- Ca2Ir2Al7Cd (P2/m): r²SCAN mean density of states in a window of roughly ±0.4 eV centred on EF 0.323 states/eV per atom
- STi3 (P6322), fixed Zr3S cell: GGA-PBEsol c11 -58.59 GPa, c12 112.2 GPa, c13 13.35 GPa, c33 52.25 GPa, c44 21.01 GPa
- Zr2PdMn3Al2 (P3m1): SOGGA enthalpy of formation -0.18 eV/atom
- B4NAsSb2 (P3m1): OFR2 calculated electronic band gap 0.00 eV
- Al9NiRu2Ta4 (P4mm), -1.5% equibiaxial strain in (001): HSE06 cell volume per atom 14.9 Å³/atom
- MoTe2 (P63mc): r2SCAN+rVV10 mass density 7.650 g/cc, average nearest-neighbor distance ⟨dNN⟩ 2.737 Å, unit-cell parameter a 3.517 Å, c 14.23 Å, avg. NN distance at the Mo site (6 neighbors) 2.737 Å; vs measured: MoTe2 (P63/mmc): density 7.7 g/cm³
- chalcostibite CuS2Sb (Pnma): M06-2X calculated smallest valence-to-conduction band gap at the same k-point 4.300 eV; vs measured: smallest direct gap 1.6 eV (300 K, optical absorption)
- UCu2Sn2 (P4/nmm): r²SCAN mean density of states in a window of roughly ±0.2 eV centred on EF 0.869 states/eV per atom, spin polarisation of the electronic states near the Fermi level 60.05 %, maximum spin magnetic moment on a single atom 2.514 μB
- CSi4Sn3 (R3m): GGA-PBEsol cell volume per atom 22.7 Å³/atom
- V3Zn2 (I4/mmm): PBEsol+DMFT largest lasting magnetic moment of any d shell in the paramagnetic regime 0.355 μB, maximum short-time (τ = 0) d-shell moment 1.979 μB, mass enhancement m*/m 1.407
- Si5C2Ge3 (R3m): MACE-MPA-0 (machine-learned potential) G_Hill 32.20 GPa, Young's modulus E in the Hill approximation 85.01 GPa, c11 95.89 GPa, c12 48.68 GPa, c13 66.53 GPa, c33 212.6 GPa
- C5H12N2S (P21/c), at 0.5 GPa: HSE06+D3(BJ) (remark: doubtful: the cell isn't fully relaxed) effective mass of electrons 3.05 mₑ
- AuCs2P (Cmcm): MS2 (remark: doubtful: it includes the strain energy of another functional's geometry) enthalpy of formation -0.44 eV/atom
- C3Cr5Ga2 (R-3m), under 12 GPa pressure: r²SCAN mean density of states in a window of roughly ±0.2 eV centred on EF 0.848 states/eV per atom
- Mo2Se2Te4V (P3m1), ε_biax = +2% in the (0001) plane, all other strains zero: vdW-DF2 calculated electronic band gap 0.00 eV
- PtCu3Al6 (P3m1): HSE06 (remark: doubtful: it includes the strain energy of another functional's geometry) enthalpy of formation -0.43 eV/atom